dissociation of adsorbed HCOOH into CHOH* and O* on Ru(0001) bearing 1.3 1,5-cyclooctadiene per nm², 1.59 nm² cell, cod: 1,5-cyclooctadiene | r²SCAN+rVV10//rev-vdW-DF2 (remark: the same calculation in rev-vdW-DF2 missed its lab check on clean surfaces' barriers; any barrier to entering the layer is left out) | TS energy vs. gas-phase reactant: -0.25 eV
reaction HCOOH* → HCO* + OH* on Mo(110) precovered with 1.1 PhMe per nm², A = 1.75 nm² | r²SCAN+rVV10//rev-vdW-DF2 (remark: the same calculation in rev-vdW-DF2 missed its lab check on clean surfaces' barriers; any barrier to entering the layer is left out) | TS energy vs. gas-phase reactant: -1.60 eV